Calculated properties

With LAK on r2SCAN geometries, we obtain for an O atom (bonded to 2 Ga and 1 Zn; 2.96 Å from the defect) at an O vacancy holding one H (charge +1; as H on metal; the missing O was bonded to 1 In, 1 Ga and 2 Zn; nearest metals Ga at 1.9 Å, In at 2.3 Å, Zn at 2.6 Å, Zn at 3.1 Å and In at 3.6 Å) in amorphous InGaZnO4 (remark: such values missed their lab check; a learned potential made the glass; includes a lasting rearrangement of the glass; the sign means little, as η is near 1) a ¹⁷O QCC (C_Q) of 3.88 MHz.
Calculations on interstitial H at the 1/2⟨110⟩ 60° dislocation in Ir in Fm-3m (Burgers vector 1/2⟨110⟩, line along ⟨110⟩, glide plane (111), one defect per 8.1 Å of line) with PBEsol yield a distance between H and its closest neighboring atom in the bulk of 1.95 Å and a Lowdin charge of H, bulk of -0.09 e.
With HSE06 ΔSCF on r2SCAN+rVV10 geometries, we obtain for a surface Si atom (bonded to 4 O, and to F of the adsorbate; 1.5 Å below the adsorbate-free surface's top heavy atom) beside intact adsorbed HfF4 on dried amorphous SiO2, with strained, exposed Si and 1.4 free OH per nm² (coverage 0.69 per nm²) (remark: its lab check passed, but had no case like this; one small patch, and a learned potential made the glass; the surface is metastable, as it has a lower form; partly dissociated, with a bond stretched by over 18%; at best metastable, as a reacted form is lower) a Si 2p3/2 BE (vs. E_vac of the adsorbate-free surface, one-point calibration to experiment) of 110.12 eV and a ΔE_B(Si 2p3/2) relative to the substrate line of 1.27 eV.
Calculations on Hf(NO3)4 adsorbed on AlN(0001), with NH2 on three in four of the top Al atoms and NH3 on the rest (1.00 nm² cell) with HSE06-D3(BJ)//r2SCAN+rVV10 (remark: not checked against measurements; the adsorbed molecule has a nearly broken bond; the polar slab has an unscreened field) yield a molecular adsorption energy (negative if bound) of -0.87 eV.